First-principles data

compound	system	theory	remark	result
InGaZnO$_4$ (amorphous, low density, 5.53 g/cm³)	O atom (neighbours Ga at 1.85 Å (which has 4 O), Zn at 2.04 Å (5 O), In at 2.10 Å (6 O); 3.09 Å from the defect) at an O vacancy holding one H (charge -1; as H on metal; the missing O was bonded to 2 In, 1 Ga and 1 Zn; nearest metals Zn at 1.6 Å, In at 2.0 Å, In at 2.7 Å, Ga at 3.3 Å and Zn at 3.4 Å)	HSE06 ΔSCF on r2SCAN geometries	not checked against measurements; a learned potential made the glass; metals trap two of the electrons, and in HSE06 such forms are almost never as stable as charge +1; includes a lasting rearrangement of the glass; without the cell's charged background, about 0.2 eV higher per unit of positive charge	O 1s core-level binding energy shift relative to the O average in the defect-free film -1.07 eV
gas-phase dissociative electron attachment e⁻ + Hf(NMe2)3(OEt) → Hf(NMe2)2(OEt) + NMe2⁻	-	ωB97M-V//ωB97X-D3(BJ)	not checked against measurements	thermochemical reaction threshold ΔE(0 K) 3.64 eV
the reaction CH3CH2CH3* → CH3CH2CH2* + H* on Ru(10-11)	-	harmonic transition-state theory on optB88-vdW//rev-vdW-DF2	the same calculation in rev-vdW-DF2 missed its lab check on barriers	base-10 logarithm of the forward reaction rate constant in s⁻¹ at 200 °C 6.6; base-10 logarithm of the forward reaction rate constant in s⁻¹ at 300 °C 7.5; base-10 logarithm of the forward reaction rate constant in s⁻¹ at 400 °C 8.2; log10 of the reverse reaction rate per site in s⁻¹ at unit coverages and 300 °C 5.0; common logarithm of the reaction probability per molecule striking the surface from the gas at 300 °C -3.3
diamond cubic silicon	point defect $\mathrm{Tl_{Si}}$, charge 0, spin 1/2, about C3v symmetry, nucleus: Tl with 4 Si at 2.52 to 2.64 Å, part of the defect, 2.64 Å from the atom with the most spin	r2SCAN on HSE06 geometries	probably depends on the cell's size; the isotropic part lacks core polarization	isotropic ²⁰⁵Tl hyperfine coupling a -936 MHz; axial ²⁰⁵Tl hyperfine coupling b (A∥ = a + 2b) 310 MHz
amorphous indium zinc oxide with an atomic In:Zn ratio of 1:2	Zn atom (bonded to 4 O; 3.83 Å from the defect) at an O vacancy (charge 0; the missing O was bonded to 1 In and 3 Zn; nearest metals In at 1.3 Å, Zn at 1.7 Å, Zn at 2.4 Å, Zn at 2.6 Å and Zn at 3.5 Å)	r²SCAN	not checked against measurements; a learned potential made the glass; with the core hole its sign may differ	initial-state Zn 1s binding energy relative to the average for zinc in the defect-free film -0.42 eV; initial-state Zn 1s core-level shift (CLS) from the same atom's binding energy in the pristine structure -0.34 eV
amorphous In-Ga-Zn-O (In:Ga:Zn = 5:1:6)	O atom (bonded to 1 In and 3 Zn; 3.35 Å from the defect) at interstitial H (charge +1; as a hydroxyl; nearest metals Zn at 2.4 Å, Zn at 2.4 Å, In at 2.5 Å, Zn at 2.8 Å and In at 2.9 Å)	LAK on r2SCAN geometries	such values missed their lab check; a learned potential made the glass	¹⁷O NMR quadrupolar coupling parameter C_Q 3.25 MHz
a-Al$_2$O$_3$ with a surface OH coverage of 7.2 per nm²	reaction [C4H9O3P]H* + MoO2Cl2 → [C4H9O3P]MoO2Cl* + HCl at a full inhibitor layer of butylphosphonic acid (bound by BuPO3H2 + OH* → PC4H10O3* + H2O; 5.4 per nm²), less one molecule per cell,, 1.11 nm² surface unit cell	HSE06-D3(BJ)//r2SCAN+rVV10	not checked against measurements; one patch of a glass that a learned potential made; the reference layer relaxed to a lower form; the slab has a lower form	adsorbed-product state energy with respect to the isolated reactants -0.44 eV; ΔE$_{rxn}$ (separated reactants → separated products) -0.49 eV
near-interface Ge dangling bond with three Ge back-bonds at GeO$_2$/Ge(001)	0.9 Å into the Ge from interface 1, total charge 0, reaction: Ge• + HF → Ge-F + H	r²SCAN	one path at one site in one model; a route with other bond changes is lower; may include a change elsewhere in the stack; the end is hardly a minimum; only H's modes are counted; not checked against measurements	zero-point vibrational energy (ZPVE) correction to the forward barrier height, with H -0.253 eV; ZPE correction to the forward barrier (D) -0.179 eV; zero-point correction to the reverse barrier with hydrogen -0.009 eV; zero-point vibrational energy correction to the reverse activation barrier, deuterium isotope -0.006 eV; change in reaction energy due to zero-point energy, for hydrogen -0.243 eV; zero-point vibrational energy (ZPVE) correction to the energy of reaction, deuterium case -0.172 eV
clean Rh(111)	O atom (bonded to O, and to Rh of the surface; one of 2 alike) of intact adsorbed O3, 1.01 nm⁻² coverage	RPBE ΔSCF on r2SCAN+rVV10 geometries	at best metastable, as a reacted form is lower	O 1s core-level binding energy relative to E$_F$ (calibrated against one experimental peak) 530.47 eV
gas-phase electron-impact dissociative ionization WCl$_5$ + e⁻ → Cl⁺ + WCl$_4$ + 2e⁻	-	ωB97M-V//ωB97X-D3(BJ)	not checked against measurements	thermochemical reaction threshold ΔE(0 K) 15.63 eV
clean Cu(111)	reaction HfCp(NMe2)3 → C11H22HfN3* + H* (by C-H scission; HfCp(NMe2)3 = (cyclopentadienyl)tris(dimethylamido)hafnium) at a full inhibitor layer of benzenethiol (bound by PhSH → C6H5S* + ½ H2; 5.4 per nm²), less one molecule per cell,, 1.48 nm² surface unit cell	r2SCAN+rVV10	not checked against measurements; a higher saddle may lie on the way; a surface atom is drawn up, over an unknown barrier; an unconfirmed saddle	TS energy relative to separated reactants 2.37 eV; activation barrier from the adsorbed state 3.06 eV; E$_{TS}$(inhibited) − E$_{TS}$(uninhibited), each at its best site 3.01 eV
reaction of Br$_2$ with Ge(OH)$_2$(SiH$_3$)$_2$ in water to give GeBr(OH)$_2$(SiH$_3$) and SiH$_3$Br	1 mol dm⁻³ in pure water, undissociated forms, no explicit solvent	DLPNO-CCSD(T)/CBS//B3LYP-D4 plus ωB97M-V/SMD solvation	checked against only a few measurements	G(products) − G(reactants) at 25 °C -269.2 kJ/mol
amorphous Si$_3$N$_4$, surface groups: 4.3 NH$_2$/nm² + 4.3 NH/nm²	reaction [C5H7O2]* + HfCpCl3 → Cl* + [C5H7O2]Hf(C5H5)Cl2 (HfCpCl3 = trichloro(cyclopentadienyl)hafnium) at a full inhibitor layer of acetylacetone (enol) (bound by Hacac + NH2* → C5H7O2* + NH3; 3.4 per nm²), lateral cell area 1.16 nm², under 10 Pa of gas	transition-state theory on r2SCAN+rVV10	not checked against measurements; from a constrained structure, not a true saddle; its edge-sharing tetrahedra may be unusually reactive; one patch of a glass that a learned potential made; the final products' energy is unknown; the slab has a lower form; with estimated vibrations	log₁₀ of the net reaction rate per surface site (s⁻¹) at 150 °C, side reactions ignored -43.0; log₁₀ of the net reaction rate per surface site (s⁻¹) at 250 °C, side reactions ignored -35.5; log₁₀ of the net reaction rate per surface site (s⁻¹) at 350 °C, side reactions ignored -30.4
normal As-As bond close to the interface between Al$_2$O$_3$ and the As-terminated GaAs(001) surface	1.0 Å into the GaAs from interface 1, the upper As-terminated (001) face of GaAs against Al2O3, total charge 0, reaction: As-As + H2 → As-H + H-As	HSE	one path at one site in one model; not checked against measurements	relative energy of the initial state (zero: separated neutral site and H$_2$ gas molecule) 0.14 eV; saddle-point energy relative to the neutral site and H$_2$ at infinite separation 1.63 eV; ΔE$_{FS}$ vs. neutral site + H$_2$(g) 0.62 eV
O vacancy in amorphous In–Ga–O with a cation ratio In:Ga of 1:1	180-atom supercell, sample 7	HISS + transition-state theory with r2SCAN prefactors	a learned potential made the glass; not checked against measurements; corrected for the glass's own relaxation	activation energy of the defect's diffusivity at charge +2, 100 to 400 °C 1.51 eV; lg(D$_0$ / cm² s⁻¹), charge state +2, Arrhenius fit over 100–400 °C -3.0
Mo(110) surface with a 1/2 ML (2×1) oxygen overlayer in threefold sites	surface Mo atom (bonded to O and 10 Mo, and to O and C of the adsorbate; 1.1 Å below the adsorbate-free surface's top heavy atom) beside reacted tricarbonyl(2,3-dimethylbutadiene)ruthenium (split into C8H10O2Ru (on Mo and O) and CO (on Mo)), 0.89 nm⁻² coverage	r2SCAN on r2SCAN+rVV10 geometries	other products may be lower	Bader effective charge of molybdenum in the ground state 0.60 e; Q$_{Bader}$ of Mo (final state, incl. core-hole charge) 0.15 e